crystal	symmetry	system	functional	remark	density of states within about 0.2 eV of the Fermi level [states/eV per atom]
TlFeSe2	C2/m	(100) surface, 10.3 Å film	optB88-vdW	not the ground state; doubtful	0.761